First-principles data

## MoF5 + H2O2 → Mo(OOH)F4 + HF (gas-phase protonolysis)
ωB97M-V//ωB97X-D3(BJ) results
Eckart tunneling factor at the highest transition state (100 °C): 0.83
Eckart tunneling factor at the highest transition state (200 °C): 0.85
Eckart tunneling factor at the highest transition state (300 °C): 0.86
Eckart tunneling factor at the highest transition state (400 °C): 0.88

## β-Si3N4(0001) (NH2: 6.0 nm⁻², NH: 6.0 nm⁻²), etch step (*N)2(*NH)SiH + HF(g) → (*N)2(*NH)SiF + H2(g) (HF replacing H), cell area 1.50 nm²
transition-state theory on rev-vdW-DF2//r²SCAN+rVV10 results
remark: r2SCAN+rVV10 missed its lab check on barriers
log10 of the rate constant of crossing the barrier in s⁻¹ (from the adsorbed state, 25 °C): -15.9
log10 of the rate constant of crossing the barrier in s⁻¹ (from the adsorbed state, 250 °C): -3.5
log10 of the rate constant of crossing the barrier in s⁻¹ (from the adsorbed state, 600 °C): 3.2

## Co(CO)4* → Co(CO)3* + CO* on H-precovered, Si-terminated CoSi2(111) (8.1 H/nm²), supercell area of 1.12 nm²
harmonic transition-state theory on r²SCAN+rVV10//rev-vdW-DF2 results
remark: the same calculation in rev-vdW-DF2 missed its lab check on clean surfaces' barriers; the layer has a lower arrangement that the search missed; may be too fast, as any rise to the separated fragments isn't counted
log10 of the forward rate constant in s⁻¹ (200 °C): 5.9
log10 of the forward rate constant in s⁻¹ (300 °C): 7.2
log10 of the forward rate constant in s⁻¹ (400 °C): 8.1
log10 of the reaction probability per collision from the gas (300 °C, if the layer doesn't block it): 0.0

## amorphous InGaZnO_x (In/Ga/Zn molar ratio 5/1/3), O atom (bonded to 4 In at 2.12 to 2.26 Å), defect-free quenched configuration #5
r²SCAN with semicore states results
remark: such values missed their lab check; a learned potential made the glass
quadrupole coupling C_Q of ¹⁷O: -1.58 MHz

## magnesium zinc selenide (MgZn7Se8) in F-43m, Bi at the Zn position, chemically ordered alloy, 4b position with a first shell of 4 Se at a mean radius of 2.47 Å, growth most favourable to this defect, μ − μ_element = 0 eV for Bi and -0.99 eV for Zn
r²SCAN with HSE06 band edges + a polaron self-interaction correction results
remark: not checked against measurements
formation energy with Fermi level at valence band top (charge 0): 1.85 eV

## SiO2 on Si(110), added S atom (bonded to 1 H at 1.34 Å and 1 Si at 2.11 Å with an angle of 95°; 2.8 Å into the amorphous SiO2 from the interface) at a Si dangling bond (backed by two O and one Si) with added SH (charge 0; 2.1 Å into the amorphous SiO2 from the interface) in a stack
HSE06 ΔSCF results
remark: atoms' shifts narrowly missed their lab check; one small model of the interface
core-level S 2p3/2 binding energy (from the valence band maximum of Si, calibrated to one measured line): 162.28 eV

## amorphous In-Zn-O with In:Zn = 1:5, O atom (bonded to 1 In and 3 Zn; 3.07 Å from the defect) at an O vacancy holding one H (charge -1; as H on metal; the missing O was bonded to 4 Zn; nearest metals Zn at 1.7 Å, Zn at 1.8 Å, Zn at 1.9 Å, Zn at 2.1 Å and Zn at 3.2 Å)
r2SCAN results
remark: not checked against measurements; a learned potential made the glass; it may ionize in a larger cell; metals trap two of the electrons, and in HSE06 such forms are almost never as stable as charge +1; without the cell's charged background, about 0.2 eV higher per unit of positive charge; with the core hole its sign may differ
initial-state O 1s binding-energy shift (relative to its element's mean in the defect-free film): -0.04 eV
initial-state O 1s binding-energy shift (relative to the same atom without the defect): 0.05 eV

## bare m-ZrO2(001) + 11.2 HCl(ads)/nm² in a rearranged geometry, reaction HCl(g) → HCl(surface, split or whole), 1.07 nm² supercell
RPBE//r²SCAN+rVV10 results
remark: not checked against measurements; a rebuilt layer, which a real surface needn't reach
mean reaction energy (from zero up to this coverage): -0.51 eV
mean reaction energy (from 8.4 per nm² up to this coverage): -0.10 eV